Computed values

| crystal | space group | system | method | remark | surface energy [J/m²] |
|---|---|---|---|---|---|
| MgLaPd4In2 | R-3m | (11-20) surface, 6.8 Å film | DFT (LDA) | doubtful: it includes the strain energy of another functional's geometry | 1.28 |